Calculated properties

formula, symmetry, method, refractive index, Δn
SrMg2O3, Immm, "r2SCAN, of the electrons alone, at long wavelengths", 1.809, 0.038